compound, space group, system, theory, remark, surface energy γ [J m-2]
tetragonal UIr2Si2, P4/nmm, "(100) facet, 4.1 Å film", HSE06, not the ground state; doubtful: it includes the strain energy of another functional's geometry, 1.96